At the GGA-PBEsol level, Ba4SeS5 (Cm) shows a ΔH_f of -1.7 eV atom⁻¹. According to PBEsol+D3(BJ), monoclinic Zn3Mg2S2SeTe2 (Cm) has a ΔH_f of -0.7 eV atom⁻¹. At the HSE03 level, trigonal TiMo3C2Ge2 (P3m1) (at the lattice parameters of Nb3TiC2Ge2) shows a computed VBM–CBM gap of 0.0 eV. According to r²SCAN, tetragonal Li2Na2Cl3Br (P4/mmm) has a cell volume per atom of 21 A^3/atom. At the CHGNet 0.3.0 (machine-learned potential) level, Ga3AlN4 (I-42m) (-4.5% uniaxial strain along [001], other dimensions held) (remark: without LO-TO splitting) shows a maximum zone-center phonon frequency (no LO-TO splitting) of 648 cm⁻¹. According to r²SCAN+D3(BJ), monoclinic ZrSSe (P21/m) (-0.75% isotropic strain within the (100) plane) has a strain-induced change in total energy of 1.303 meV atom⁻¹ and an avg. in-plane stress (+ = tension) of -1.159 GPa. At the N12 level, hexagonal Rh2Ti (P63/mmc) shows a ΔH_f of -0.7 eV atom⁻¹. According to OFR2, fluorite-type PtSn2 (Fm-3m) (-2.4% biaxial strain in the (110) plane) has a density of electronic states g(E) within roughly 0.2 eV on either side of the Fermi level of 0.335 states/eV per atom, a mean Fermi velocity ⟨v_F⟩ of 8.489 10⁵ m/s, a strain-induced change in total energy of 11.09 meV atom⁻¹ and an avg. in-plane stress (+ = tension) of -2.863 GPa.